Computed values

| formula | symmetry | case | functional | remark | defect formation energy [eV] |
|---|---|---|---|---|---|
| wurtzite boron phosphide | - | neutral vacancy on the B sublattice, B-rich limit, 36-atom supercell | PET-OMat-S (machine-learned potential) | - | 3.76 |
| GdAlO3 | Imma | neutral Al vacancy, 40-atom cell, from the pure elements | HSE06 hybrid DFT | doubtful: it includes the strain energy of another functional's geometry | 14.51 |
| Ti4C2AsSe | P-6m2 | neutral Se interstitial, 32-atom cell, from the pure elements | HSE06 hybrid DFT | doubtful: it includes the strain energy of another functional's geometry | 4.92 |
| intermetallic MgCu2Zn10 | P-1 | neutral Mg-on-Cu antisite, 26 atoms per supercell, pure elements as reference | DFT-LDA | doubtful: it includes the strain energy of another functional's geometry | 0.58 |
| thorium iridium silicide ThIrSi3 | I4mm | neutral H interstitial, 25 atoms per supercell, pure elements as reference | DFT (PBEsol) | - | 0.71 |
| HfPdSi | Pnma | neutral Si-on-Pd antisite, 24-atom cell, from the pure elements | HSE06 hybrid DFT | doubtful: it includes the strain energy of another functional's geometry | 2.33 |
| calcium platinum palladium germanide Ca2Pt3PdGe4 | P-4m2 | neutral Pd-on-Pt antisite (4-fold site), 30 atoms per supercell, pure elements as reference | r²SCAN-L | doubtful: it includes the strain energy of another functional's geometry | 0.24 |
| magnesium copper oxide Mg7CuO8 | P4/mmm | neutral vacancy on the Mg sublattice (site 1 of 4), 32 atoms per supercell, pure elements as reference | TM | doubtful: it includes the strain energy of another functional's geometry | 5.72 |
| intermetallic CoGa4Al | I4/mcm | neutral Al-on-Co antisite, 24 atoms per supercell, pure elements as reference | SOGGA11 | doubtful: it includes the strain energy of another functional's geometry | 2.43 |
| Ga3BNAs3 | P1 | neutral Ga-on-As antisite (next to 4 Ga), 32 atoms per supercell, pure elements as reference | r2SCAN meta-GGA | - | 1.75 |
| intermetallic Ag2Cu7 | C2/m | neutral N interstitial, Ag-rich limit, 27-atom supercell | WC | doubtful: it includes the strain energy of another functional's geometry | 1.10 |
| strontium calcium indium arsenide Sr2CaIn2As4 | P-1 | neutral vacancy on the Ca sublattice, 36 atoms per supercell, pure elements as reference | DFT (PBEsol) | doubtful: the cell's symmetry or starting geometry may have kept it from a lower structure | 2.91 |
| Ga2TeSe | P3m1 | neutral vacancy on the Se sublattice (site 3 of 3), 36 atoms per supercell, pure elements as reference | DFT-LDA | doubtful: it includes the strain energy of another functional's geometry | 3.33 |
| CaAu2GaAl | P4/nmm | neutral Au vacancy (4-fold site), 30-atom cell, from the pure elements | SevenNet-0 (machine-learned potential) | - | 0.79 |
| lanthanum palladium sulfide LaPd3S4 | Pm-3n | neutral vacancy on the La sublattice, 32 atoms per supercell, pure elements as reference | DFT (PBEsol) | - | 6.36 |
| HfRhPdSn | F-43m | neutral Pd vacancy, 32-atom cell, from the pure elements | TM | doubtful: it includes the strain energy of another functional's geometry | 1.12 |
| Hf2Ti2Al3 | Cmmm | neutral Al-on-Hf antisite, 28-atom cell, from the pure elements | DFT (PBEsol) | - | 0.70 |
| intermetallic LaPd4ZnAl2 | R-3m | neutral La-on-Al antisite, 32 atoms per supercell, pure elements as reference | mBEEF | doubtful: it includes the strain energy of another functional's geometry | 1.02 |
| intermetallic RuCu3Al4 | P4/mmm | neutral Cu-on-Ru antisite, 32 atoms per supercell, pure elements as reference | r²SCAN+D3(BJ) | - | 1.10 |
| calcium nickel zinc phosphide Ca2Ni4ZnP3 | P-4m2 | neutral C interstitial, 30 atoms per supercell, pure elements as reference | DFT-LDA | doubtful: it includes the strain energy of another functional's geometry | 1.94 |
| VSb2Se4 | C2/m | neutral vacancy on the vanadium sublattice (site 2 of 2), 28 atoms per supercell, pure elements as reference | r²SCAN+rVV10 | - | 1.91 |
| intermetallic HfCo3Al2 | P-3m1 | neutral vacancy on the Hf sublattice, 36 atoms per supercell, pure elements as reference | r2SCAN meta-GGA | doubtful | 4.33 |
| platinum silver bismuth oxide PtAgBi2O6 | R3 | neutral Ag-on-Bi antisite (site 2 of 2), 30 atoms per supercell, pure elements as reference | BLYP | doubtful: it includes the strain energy of another functional's geometry | 2.24 |
| chromium hafnium titanium nitride Cr3HfTi2N6 | P3m1 | neutral vacancy on the N sublattice (site 2 of 6), 48 atoms per supercell, pure elements as reference | r²SCAN+rVV10 | doubtful: it includes the strain energy of another functional's geometry | 3.30 |
| MnRhAs | P63mc | neutral As-on-Mn antisite, 36-atom cell, from the pure elements | DFT (PBEsol) | - | 0.95 |
| intermetallic MgZrPdAg | F-43m | neutral Ag-on-Zr antisite, 32 atoms per supercell, pure elements as reference | HSE06 hybrid DFT | doubtful: it includes the strain energy of another functional's geometry | 0.66 |
| Cu2SnS2Se | Cm | neutral vacancy on the Sn sublattice, 36 atoms per supercell, pure elements as reference | HSE06 hybrid DFT | doubtful: it includes the strain energy of another functional's geometry | 3.83 |
| intermetallic NbV4In | F-43m | neutral vacancy on the Nb sublattice, 24 atoms per supercell, pure elements as reference | HSE06 hybrid DFT | doubtful: it includes the strain energy of another functional's geometry | 3.41 |
| intermetallic TiTaNbCo9 | P4mm | neutral vacancy on the Co sublattice (next to 8 Co and 4 Nb), 48 atoms per supercell, pure elements as reference | DFT (PBEsol) | - | 2.15 |
| Ni3Au2CuSn6 | P-31m | neutral Ni-on-Au antisite, 36-atom cell, from the pure elements | DFT (PBEsol) | - | 0.00 |
| intermetallic Sc4RhPt2Pd | R-3m | neutral Sc-on-Pd antisite, 32 atoms per supercell, pure elements as reference | DFT (PBEsol) | - | 2.28 |
| W3MoSi2C6 | P3m1 | neutral vacancy on the W sublattice (site 2 of 3), 48 atoms per supercell, pure elements as reference | HSE06 hybrid DFT | doubtful: it includes the strain energy of another functional's geometry | 2.06 |